BiO8SiSrV (space group P3, #143)
functional: GAM
volume: 14.3 Å³/atom

Mo5W7 (space group Cmmm, #65), neutral Mo antisite on the W site (site 2 of 3), 24-site supercell
functional: DFT (r2SCAN)
density of states within about 0.4 eV of the Fermi level: 0.520 states/eV per atom

Ag4AuSn(010) slab (space group Amm2, #38), 9.2 Å thick layer
functional: hybrid DFT (HSE06)
remark: doubtful: it includes the strain energy of another functional's geometry
surface energy: 0.78 J/m2

As2BaP (space group C2/m, #12)
functional: DFT (PBEsol)
remark: without LO-TO splitting
highest zone-center phonon: 421 cm-1

Ca4Ag2InGa (space group R-3m), (11-20) surface, 13.0 Å film
functional: r2SCAN+SOC
density of states within about 0.2 eV of the Fermi level: 0.603 states/eV per atom

Al4Np(100) slab (space group Imma, #74), 6.6 Å thick layer
functional: SOGGA
remark: not the ground state
calculated band gap: 0.00 eV

AuZn2Zr, thin (110)-oriented layer, around 9 Å in thickness
functional: DFT (PBEsol)
remark: doubtful
density of states within about 0.2 eV of the Fermi level: 0.477 states/eV per atom

AlSn4 (space group Ccce, #68)
functional: DFT (r2SCAN)
remark: doubtful: it includes the strain energy of another functional's geometry
formation energy: 0.20 eV/atom

FeScSi (space group P4/nmm, #129), neutral Si monovacancy, 24-site supercell
functional: hybrid DFT (HSE06)
density of states within about 0.4 eV of the Fermi level: 0.425 states/eV per atom
spin polarisation near the Fermi level: -11.81 %
net spin moment of the cell: 11.88 μB
largest spin moment on one atom: 2.792 μB

AlCu4Zr (space group F-43m, #216)
functional: DFT (r2SCAN)
density of states within about 0.4 eV of the Fermi level: 0.535 states/eV per atom

AlAuTi(110) slab (space group F-43m, #216), 12.8 Å thick layer
functional: PET-OMAD-S (machine-learned potential)
surface energy: 1.86 J/m2

CoC4N2H8O4 (space group C2/m, #12), freestanding sheet, 1-layer slab
functional: r2SCAN+D3(BJ)
ionization potential: 4.84 eV

SnTe5 (space group P2/m), (100) surface, 5.5 Å film
functional: optB86b-vdW
ionization potential: 5.69 eV

AlO3Sn(10-10) slab (space group P-31m, #162), 8.6 Å thick layer
functional: DFT (PBEsol)
electron affinity: 5.06 eV

cubic perovskite BaMoO3 (space group Pm-3m)
functional: MS1
density of states within about 0.4 eV of the Fermi level: 0.380 states/eV per atom

K2HgCl4 (space group C2/m), (010) surface, 6.2 Å film
functional: TASK
calculated smallest direct gap: 3.017 eV

Ag3Bi4InSr2 (space group C222, #21), Pd replacing Ag (4-fold site), 1 out of 9
functional: DFT (PBEsol)
substitution energy: -0.39 eV

ClCsF(110) slab (space group I4/mmm, #139), 9.0 Å thick layer
functional: r2SCAN+SOC
electron affinity: 2.68 eV

Ca5Ga3 (space group Fmmm, #69), neutral Ca antisite on the Ga site (site 2 of 3), 32-site supercell
functional: DFT (r2SCAN)
remark: doubtful: the average over energy may be far from the value at the Fermi level itself, and can even change the other way
density of states within about 0.4 eV of the Fermi level: 0.721 states/eV per atom

S3Se3Sn2Ta (space group Cm, #8)
functional: r2SCAN+D3(BJ)
remark: doubtful: the average over energy may be far from the value at the Fermi level itself, and can even change the other way
density of states within about 0.4 eV of the Fermi level: 0.243 states/eV per atom

AlNiPPd4 (space group P4/mmm, #123), neutral Ni interstitial, 28 atoms per supercell, pure elements as reference
functional: hybrid DFT (HSE06)
remark: doubtful: it includes the strain energy of another functional's geometry
formation energy: 1.80 eV

Y2RuNi3Ga4 (space group P-4m2), neutral Ni vacancy (4-fold site), 30-atom cell, from the pure elements
functional: optB88-vdW
remark: doubtful: it includes the strain energy of another functional's geometry
formation energy: 1.22 eV

Cd4S5Sn(110) slab (space group I4/mmm, #139), 10.9 Å thick layer
functional: rev-vdW-DF2
density of states within about 0.2 eV of the Fermi level: 0.084 states/eV per atom

ZrMoSe3Te (space group P3m1), Sb substituting for Se (site 2 of 3), 1 in 12
functional: DFT-LDA
remark: doubtful: it includes the strain energy of another functional's geometry
substitution energy: 1.61 eV

BaSe3Si(001) slab (space group C2/m, #12), 10.7 Å thick layer
functional: vdW-DF3-opt1
electron affinity: 2.85 eV

RuSc2Sn(110) slab (space group P4/mmm, #123), 4.5 Å thick layer
functional: vdW-DF-cx
density of states within about 0.2 eV of the Fermi level: 0.740 states/eV per atom

Al4CuNi2(10-11) slab (space group R-3m, #166), 10.4 Å thick layer
functional: DFT (r2SCAN)
surface energy: 1.95 J/m2

BeZn2Te3 (space group Imm2), (100) surface, 6.3 Å film
functional: PBEsol+D3
electron affinity: 3.60 eV

As6Bi2Sn3 (space group Cm, #8), In replacing Sn (site 1 of 3), 1 out of 9
functional: hybrid DFT (HSE06)
density of states within about 0.4 eV of the Fermi level: 0.189 states/eV per atom

Hf2TiRu (space group P4/mmm)
functional: SevenNet-l3i5 (machine-learned potential)
volume: 18.3 Å³/atom

GaIn2Sb3 (space group P3m1, #156), Sn replacing Sb (site 4 of 6), 1 out of 18
functional: DFT-LDA
calculated gap between filled and empty levels: 0.000 eV

Sn3Ge7Si6 (space group Cm), neutral Si-on-Ge antisite (site 1 of 7), 48-atom cell, from the pure elements
functional: PET-OMAD-S (machine-learned potential)
formation energy: 0.06 eV